Computed values

hcp Pb (P63/mmc), (0001)-oriented surface, 8.7 Å thin film / PBEsol / density of states within about 0.2 eV of the Fermi level: 0.865 states/eV per atom
As2In2MoW (C2/m), (100)-oriented surface, 9.3 Å thin film / r2SCAN / density of states within about 0.2 eV of the Fermi level: 0.695 states/eV per atom
GeSiTi (C2/m), (100)-oriented surface, 13.7 Å thin film / LDA / density of states within about 0.2 eV of the Fermi level: 0.345 states/eV per atom
Ge2NbTi (Cmmm), (010)-oriented surface, 7.0 Å thin film / PW91 / density of states within about 0.2 eV of the Fermi level: 0.772 states/eV per atom
HfZrSi2 (Pmc21) / PBEsol / density of states within about 0.2 eV of the Fermi level: 0.252 states/eV per atom
BrZr (R-3m), nanosheet, 2-layer slab / r2SCAN (remark: doubtful) / density of states within about 0.2 eV of the Fermi level: 0.170 states/eV per atom
HfTe2 (P-3m1), nanosheet, 1L / PBE+D3(BJ) / density of states within about 0.2 eV of the Fermi level: 0.291 states/eV per atom
GeSiTi2 (P-6m2), (11-20)-oriented surface, 3.5 Å thin film / LDA (remark: doubtful) / density of states within about 0.2 eV of the Fermi level: 0.459 states/eV per atom
Fe, (111) film, about 12 Å thick / PBE / density of states within about 0.2 eV of the Fermi level: 1.209 states/eV per atom / spin polarisation near the Fermi level: 20.48 % / largest spin moment on one atom: 2.672 μB
ZrGa2-type Al2Ti / AM05 / density of states within about 0.2 eV of the Fermi level: 0.435 states/eV per atom
rock-salt SeY (Fm-3m), (001)-oriented surface, 14.2 Å thin film / PBE / density of states within about 0.2 eV of the Fermi level: 0.436 states/eV per atom
IrPt (R-3m) / PBEsol / density of states within about 0.2 eV of the Fermi level: 1.345 states/eV per atom / mean Fermi velocity: 4.862 10⁵ m/s
NaPb (P4/mmm), (110)-oriented surface, 7.1 Å thin film / PBE / density of states within about 0.2 eV of the Fermi level: 0.669 states/eV per atom
AgCu2Ni (P4mm) / r2SCAN / density of states within about 0.2 eV of the Fermi level: 0.474 states/eV per atom / mean Fermi velocity: 5.542 10⁵ m/s
TaW, (100) film, about 11 Å thick, with Ru for the outermost W / PBEsol / density of states within about 0.2 eV of the Fermi level: 0.855 states/eV per atom
CoNiSi (Pnma), (001)-oriented surface, 10.5 Å thin film / LDA / density of states within about 0.2 eV of the Fermi level: 0.931 states/eV per atom